Simulation summary

Crystal, Symmetry, Functional, Remark, Mixing enthalpy with respect to P-42m MgBe2ZnSe4 and P-42m MgBe2ZnS4 [meV per atom]
MgBe2ZnSe2S2, P2, DFT-HSE06, doubtful: it includes the strain energy of another functional's geometry, 10.45